Computed values

Compound; Symmetry; System; Functional; Remark; Result
Cs₂LiFeCl₆; -; thin film exposing the (110) face, thickness ~14 Å, Br replacing the outermost Cl atoms; GGA-PBEsol; -; maximum local spin moment 3.832 Bohr magnetons
Mg₂YNi; Cmcm, #63; (110) surface, slab thickness = 11.1 Å; HSE; -; N(E) within ~0.2 eV of E_F 0.582 states/eV per atom
YNi₂CuGa₄; R3̄m, #166; -; HSE; -; N(E) within ~0.2 eV of E_F 0.346 states/eV per atom
In₆As₅Sb; P1̄, #2; neutral Liᵢ defect, pure-element reservoirs, 24-atom supercell; rMS-RPBEl; doubtful: it includes the strain energy of another functional's geometry; formation energy E_f -0.48 eV
η-Ti₃N₂; -; (112̄0) surface, slab thickness = 7.5 Å; HSE; -; calculated band gap 0.00 eV
Zr4ZnInC2; P-6m2; -; r²SCAN; -; N(E) within ~0.4 eV of E_F 0.520 states/eV per atom
Zr₂Ta₂MoC₅; C2/m, #12; neutral Mo_{Ta} defect, 30 atoms per supercell; GGA-PBEsol; -; N(E) within ~0.4 eV of E_F 0.301 states/eV per atom
La₂WMoC₃; Cm, #8; (010) surface, slab thickness = 5.1 Å; HISS; -; vacuum work function 2.77 eV